Simulation summary

When hexagonal Ti2RhPtAl2 (P-6m2) is calculated with DFT-r2SCAN, the avg. Bader charge (Ti) is 1.25 e, the avg. Bader charge (Rh) is -2.67 e, the avg. Bader charge (Pt) is -2.99 e and the avg. Bader charge (Al) is 1.58 e.
We ran r2SCAN shifted to the HSE06 gap on monoclinic ordered K0.75Na0.25Si (P2_1/c) and found that its nb(589 nm) is 3.29, its RI at 589 nm (vibration direction 11° from a) is 3.29 and its refractive index n for 589 nm light polarised at 35° to the c axis is 3.50.
When CuCrZrS4 (Imma) is calculated with DFT-r2SCAN, the occupied S 3p band centre relative to the VBM is -3.51 eV.
We ran r2SCAN+rVV10 shifted to the HSE06 gap on monoclinic InTeF (P2_1/m) and found that its calculated blueshift of the absorption onset from the bandgap is 0.24 eV, its direct optical absorption onset E_onset at 10 μm⁻¹ is 2.70 eV, its direct-transition absorption coefficient α(589 nm) is 2.0 per μm and its theoretical maximum power conversion efficiency of a 0.5 μm thick solar cell from direct absorption is 22.0 %.
When hexagonal ordered CaCuSb0.5P0.5 (P-6m2) is calculated with DFT-r2SCAN, the formation energy per atom is -0.83 eV per atom.
We ran r2SCAN+rVV10 on monoclinic C8H11ClCoN3O5P (C2/m) and found that its formation energy per atom is -0.56 eV per atom.
We ran GW (G0W0 from r2SCAN) on tetragonal ordered HgGe0.5Si0.5P2 (I-4) and found that its calculated minimum direct band gap is 1.38 eV, its quasi-particle pole strength at the valence band top is 0.77, its quasiparticle residue at the bottom of the conduction band is 0.78, its calculated fundamental gap including spin–orbit effects is 1.37 eV and its calculated minimum direct band gap with spin-orbit coupling is 1.37 eV.
We ran r2SCAN+U on Sr3ZnNiO6 (R-3c) and found that its occupation n_3d per Zn atom is 9.9, its occupied Zn 3d band centre relative to the VBM is -4.57 eV, its occupation n_3d per Ni atom is 8.0, its occupied Ni 3d band centre relative to the VBM is -3.66 eV, its occupation n_2p per O atom is 5.2 and its occupied O 2p band centre relative to the VBM is -1.94 eV.
We ran DFT-HSE06 on monoclinic titanium monoxide (TiO) (Cm) and found that its magnitude of the largest Ti magnetic moment within atomic spheres is 0.88 μ_B.
We ran r2SCAN+rVV10 on monoclinic Ge2AsTe6 (C2/c) and found that its electric field gradient Vzz at Ge is -1.24 ×10²¹ V/m², its η of the EFG at Ge is 0.37, its magnitude of the Ge quadrupole coupling constant is 5.89 MHz, its highest NQR transition frequency for Ge is 0.971 MHz, its electric field gradient Vzz at As is -4.59 ×10²¹ V/m² and its η of the EFG at As is 0.99.
We ran DFT-r2SCAN on tetragonal Sr2RhPt3Sb4 (P-4m2) and found that its reflectance at 450 nm is 36 %, its reflectance at 550 nm is 46 %, its reflectance at 633 nm is 48 % and its reflectance at 650 nm is 51 %.
When NbCuGe (P4/nmm) is calculated with DFT-r2SCAN, the interband part of Im ε(ω) at a photon energy of 3 eV is 16 and the interband part of Im ε(ω) at a photon energy of 5 eV is 9.4.
When padmaite (BiPdSe) is calculated with DFT-r2SCAN, the K0 is 87 GPa.
When orthorhombic LiBaTl4 (Cmcm) is calculated with DFT-r2SCAN, the ρλ along the worst axis is 24.2 ×10⁻¹⁶ Ω m².
We ran r2SCAN+rVV10 on monoclinic guanidinium tribromocadmate (CdCN3H6Br3) (C2/c) and found that its C46 is -3.1 GPa.
We ran r2SCAN+U on orthorhombic GaCrF5 (Immm) and found that its cell volume per atom is 12.8 A^3/atom.